compound & case & theory & remark & result \\
\hline
Σ5 (210)[001] symmetric tilt coincidence-site-lattice boundary in CsCl-type RuAl with S occupying the Ru site & most stable site, one solute atom per 1.19 nm² & DFT-r2SCAN & - & d$_{min}$(S-Ru) at the S solute 2.29 angstrom; d$_{min}$(S-Al) at the S solute 2.53 angstrom; net Bader charge of the S solute -0.75 e; volume of the Voronoi polyhedron around the S solute 14.0 Å3 \\
S occupying Al sites at the coincidence-lattice interface of RuAl(110) against Ti-terminated TiN(111) & most stable site, one solute atom per 1.64 nm², matched at 13:21 surface cells, rotated by 11.3°, TiN strained by 1.7% and -1.2% & DFT-r2SCAN & an idealized interface, with no sites tried inside the TiN & d$_{min}$(S-Ru) at the S solute 2.29 angstrom; d$_{min}$(S-Ti) at the S solute 2.39 angstrom; d$_{min}$(S-Al) at the S solute 2.93 angstrom; net Bader charge of the S solute -0.79 e; atomic magnetic moment of the S solute, Hirshfeld partitioning 0.00 μ_B; volume of the Voronoi polyhedron around the S solute 12.2 Å3 \\